DFT results

1. α-cristobalite SiO₂(101) surface with 4.9 single silanol groups per nm², band of the O-H stretch of OH bonded to Hf and Zr (one mode per cell) at the reacting site after the step Zr-O-H* + HfCl4 → Zr-O-HfCl3* + HCl (earlier: ZrCl4 binds at O-H and loses Cl as HCl, then H2O replaces the grafted group's Cl with OH, releasing HCl (three times)), 1.6 nm² supercell: rev-vdW-DF2 (remark: such values missed their lab check in r2SCAN+rVV10; the product may have lower forms) harmonic frequency 3665 1/cm